Simulation summary

La₂Ni₄PdSi₃ in #115 was studied in r2SCAN, where its density of states at the Fermi level equals 0.71 per eV per atom.
Sc₃Hf₂N₄ in #12 was studied in r2SCAN, where its first-neighbor distance r(Hf–N) equals 2.18 Å and its first-neighbor distance r(Sc–N) equals 2.21 Å.
Within r2SCAN, Ta₄Fe₂N in #227 (remark: metallic, and in good metals electrons carry most of the heat) is found to have a B/G of 1.80, a longitudinal sound velocity vL of 5.40 km/s, a transverse acoustic velocity of 3.05 km/s, a mean sound speed of 3.39 km/s, a Debye temp. of 419 K and a minimum lattice thermal conductivity of 1.1 W m⁻¹ K⁻¹.
Within r2SCAN, Cu₄AuSi in #74 is found to have a spectral width of the hyperbolic regime of 0.00 eV and a mean interband ε″ (800–2500 nm) of 45.
Within r2SCAN, Sr₃YB₂₄ in #47 is found to have an Y-site Vzz of 1.26 ×10²¹ V/m² and an EFG asymmetry (Y) of 0.95.
Within r2SCAN, La₂Rh₄PtGe₃ in #115 is found to have an avg. Bader charge (La) of 1.63 e, an avg. Bader charge (Rh) of -0.68 e, an avg. Bader charge (Pt) of -0.74 e and an avg. Bader charge (Ge) of 0.06 e.
Within r2SCAN, LaPd₅InP₂ in #123 is found to have a L* of 79, an a* value of 3, a b* of 7 and a C* of 8.
Within r2SCAN+rVV10, Sr4SbNTe in Cmcm is found to have an electron effective mass mn* (density of states) of 0.37 mₑ, an effective conduction band density of states (300 K) of 5.6e+18 cm⁻³, a ΔE to next CB of 0.63 eV, a mh of 0.57 mₑ, a hole DOS effective mass of 0.89 mₑ and a Nv at 300 K of 2.1e+19 cm⁻³.